DFT results

Compound, Symmetry, System, Functional, Remark, Result, experiment
orthorhombic Cs2MoO4, -, neutral O vacancy, r2SCAN, -, net magnetic moment of the vacancy supercell relative to the pristine supercell 0.00 μB, -
orthorhombic CaPd3O4, "Cmmm, no. 65", -, r²SCANh, -, net magnetic moment μ 0.00 μB per atom, -
trigonal RbSbTeO6, "P-31c, no. 163", -, r2SCAN, -, modulus of elasticity in shear 28 GPa; E-modulus 72 GPa, -
Al2(SeO4)3, P213, -, r2SCAN, -, volume per atom 13.8 A^3/atom, -
rhombohedral Na2Ba2HgPo2Te, "R-3m, no. 166", -, r²SCAN+rVV10, -, modulus of elasticity in shear 16 GPa; E-modulus 39 GPa, -
triclinic PbLa7Cu16O32, "P1, no. 1", -, r²SCAN+U, -, calculated bandgap energy 0.28 eV, -
KTh2O2, I4/mmm, -, r2SCAN, -, modulus of elasticity in shear 15 GPa; E-modulus 36 GPa, -
LaF3, P63/mmc, -, r²SCAN+D4, -, calculated bandgap energy 5.66 eV, LaF3 (P-3c1): band gap = 9.7 eV
cubic Y2Ni2O7, "Fd-3m, no. 227", -, B3LYP, -, calculated bandgap energy 2.14 eV, -
tetragonal Co11Ga, "P4/mmm, no. 123", -, r2SCAN, -, formation energy per atom -0.01 eV atom⁻¹, -
monoclinic NiOsSb4, "P21/c, no. 14", -, r2SCAN, -, crystallographic density Dx 9.37 g/cm³; cohesive energy per atom 3.91 eV atom⁻¹; N(EF) 0.101 per eV per atom, -
monoclinic Mo2Os2Ir5Pt, "C2/m, no. 12", -, r2SCAN, -, volume per atom 14.4 A^3/atom, -
FeOsIrGe, F-43m, (111) surface, r2SCAN, -, surface formation energy 1.91 J/m², -
RbNb5O13, P2/c, -, r2SCAN, -, modulus of elasticity in shear 46 GPa; E-modulus 118 GPa, -
tetragonal Mg2Cr8Ir4Pd9Ag, "P4/mmm, no. 123", (001) surface, r2SCAN, on the Mg2PdAg side of (001), dissociative adsorption barrier of gas-phase CO2 (r2SCAN) 0.00 eV, -
rhombohedral YZrN2, "R-3m, no. 166", -, r2SCAN, -, formation energy per atom -1.97 eV atom⁻¹, -
La3Ga5O12, Ia-3d, -, r2SCAN, -, modulus of elasticity in shear 76 GPa; E-modulus 197 GPa, -
monoclinic Ca2YAgHg2O6, "P21/m, no. 11", -, r2SCAN, -, calculated bandgap energy 1.84 eV, -
triclinic CaSn3F12, "P-1, no. 2", -, "derived from HSE06, and from the study of self-trapping (r²SCAN, with the carrier's self-interaction removed), with any spin-orbit correction", -, calculated Eg (incl. any SOC shift) − STH level depth 1.84 eV, -
orthorhombic Sn2IrO6, "Cmmm, no. 65", -, r2SCAN, -, crystallographic density Dx 8.35 g/cm³; decomposition energy ΔEd (compound minus competing phases) 49 meV atom⁻¹; cohesive energy per atom 4.92 eV atom⁻¹; N(EF) 0.13 per eV per atom, -
triclinic Tl9GaTi3O12, "P1, no. 1", -, DD-r²SCANH with spin-orbit coupling, -, calculated bandgap energy 2.84 eV, -
delafossite CuInO2, -, -, r²SCAN+rVV10, -, calculated bandgap energy 0.69 eV, -
Zn3Si2P2Se4, I-42d, -, r2SCAN, -, crystallographic density Dx 4.42 g/cm³; decomposition energy ΔEd (compound minus competing phases) 24 meV atom⁻¹; cohesive energy per atom 3.36 eV atom⁻¹, -
cubic CoRu3Si4, "Im-3m, no. 229", -, r2SCAN, -, modulus of elasticity in shear 95 GPa; E-modulus 254 GPa, -
Ba3Cd2As2S2, R-3m, -, r²SCAN+rVV10, -, bulk modulus B0 50 GPa, -
hollandite-type BaRu6O12, -, -, r2SCAN, -, largest atomic magnetic moment 0.76 μB; magnetization 0.00 T; Fermi-level spin polarization magnitude 0.00 %, -
orthorhombic InAl2P3, "Cmc21, no. 36", -, r2SCAN, -, crystallographic density Dx 3.28 g/cm³; decomposition energy ΔEd (compound minus competing phases) 3 meV atom⁻¹; cohesive energy per atom 3.92 eV atom⁻¹, -
orthorhombic AlB11C3N10, "Aem2, no. 39", -, r2SCAN, -, net magnetic moment μ 0.00 μB per atom, -
InMoO4, Cmmm, -, r²SCAN+U, -, modulus of elasticity in shear 88 GPa; E-modulus 232 GPa, -
triclinic SrCeGd11Cu3O24, "P1, no. 1", (01-1) surface, r2SCAN, -, surface formation energy 0.89 J/m², -
monoclinic SrZr2N3, "C2/m, no. 12", -, "a learned potential, on a structure that the potential relaxed and DFT didn't", -, "equilibrium volume V0 from ML force field relaxation only (no DFT relaxation) 13.40 A^3/atom; energy of formation ΔEf from a machine-learned interatomic potential at the geometry optimized with that potential rather than DFT -1.552 eV atom⁻¹; MLIP energy above competing phases (MLIP-relaxed structure, no DFT relaxation) 85 meV atom⁻¹", -
MoRe2Si5, P4/mmm, no spin, r2SCAN, -, crystallographic density Dx 9.66 g/cm³; cohesive energy per atom 5.87 eV atom⁻¹; N(EF) 0.119 per eV per atom, -